First-principles data

compound; space group; case; method; remark; result
cotunnite-type CaH2; Pnma; neutral H interstitial, 24-atom cell; r2SCAN; -; maximum displacement of a host atom from its unrelaxed position 0.125 Å
InGaAl2Sb4; I-42m; -; PBE; -; bulk modulus B0 45 GPa
PtNiGeSi; Pmn21; -; AM05; -; near-Fermi-level density of states (DOS, window half-width ≈ 0.2 eV) 0.290 states/eV per atom
ordered Hf₀.₇₅Zr₀.₂₅; Pmm2; -; r2SCAN+SOC; -; near-Fermi-level density of states (DOS, window half-width ≈ 0.4 eV) 0.827 states/eV per atom
ordered In₀.₄Ga₀.₂Al₀.₄P; Cm; neutral antisite In on the Al sublattice (site 1 of 2), 30-atom host supercell, chemical potentials taken from the elemental phases; LDA; doubtful: it includes the strain energy of another functional's geometry; E_f 0.7 eV
orthorhombic PtGe; -; (100) surface, slab thickness = 5.7 Å; PBE; -; work function φ 4.8 eV
Y₂MgTe₄; P6̄m2; neutral vacancy on the Y sublattice, 28 atoms per supercell; PBE0; -; "calculated maximum gap around the Fermi energy 1.256 eV; calculated ε(lowest unoccupied) − ε(highest occupied) 0.865 eV; largest atomic spin magnetic moment 0.906 μ_B"
cubic Heusler GaMn₃; -; (110) surface, slab thickness = 4.0 Å; LDA; "not the ground state; doubtful: it includes the strain energy of another functional's geometry"; surface formation energy 2.2 J/m²